The (100) surface of Zn7Al (I4/mmm) (5.8 Å film) was studied in HSE06, where its work function equals 4.29 eV.